Computed values

Compound  Space group  Method  Result
Ru$_4$SnZr$_3$  R$\bar{3}$m, no. 166  r2SCAN  mean Bader atomic volume of zirconium 12.6 Å^3; mean Bader atomic volume of ruthenium 20.2 Å^3; mean Bader atomic volume of tin 17.5 Å^3
AgO$_4$Y$_2$  I4/mmm, no. 139  r2SCAN  mean Bader atomic volume of yttrium 12.8 Å^3; mean Bader atomic volume of silver 15.8 Å^3; mean Bader atomic volume of oxygen 12.9 Å^3
Eu5V3O7S6  Pmmn  r2SCAN  mean Bader atomic volume of europium 15.8 Å^3; mean Bader atomic volume of vanadium 8.3 Å^3; mean Bader atomic volume of oxygen 12.2 Å^3; mean Bader atomic volume of sulfur 23.6 Å^3
BaI$_6$In$_2$Pb  R3, no. 146  r2SCAN+rVV10  mean Bader atomic volume of barium 29.9 Å^3; mean Bader atomic volume of lead 27.2 Å^3; mean Bader atomic volume of indium 33.4 Å^3; mean Bader atomic volume of iodine 54.9 Å^3